Simulation summary

According to DD-r2SCANH, orthorhombic CaZrO3 (space group Pnma) (+2.4% biaxial strain in the (010) plane) has a calculated energy band gap of 6.29 eV.
According to DFT (PBEsol), GdCuAl4Ge2 (space group R-3m) has a ΔEf of -0.38 eV atom⁻¹.
At the r2SCAN+rVV10 level, Ge2Ga2Te5 (space group P-3m1) (+1% (0001) biaxial strain) shows a calculated energy band gap of 0.00 eV.
At the DFT (PBEsol) level, In3Al3P5Sb (space group P3m1) (-1.5% biaxial strain in the (10-10) plane) shows a V/N of 23.7 Å^3/atom.
According to vdW-DF2, Cu7Pb (space group Fm-3m) has a ν_VRH of 0.380, an aggregate compressional wave velocity VP of 3.720 km s⁻¹, a polycrystalline transverse sound velocity of 1.637 km s⁻¹ and a ΘD (elastic) of 222.5 K.
According to DFT (PBEsol), Hf3NbRu3Co (space group Amm2) has a DOS within ~0.2 eV of EF of 0.624 states/eV per atom, a spin polarization P close to the Fermi level of 8.32 % and a largest local spin magnetic moment μ_spin of 1.105 μB.
At the PET-OMat-S (machine-learned potential) level, Pt6AgAuZn4 (space group I4/mmm) shows a V/N of 15.3 Å^3/atom.
At the HSE06 hybrid DFT level, Zr6RuSe (space group P-1) shows a ΔEf of -0.39 eV atom⁻¹.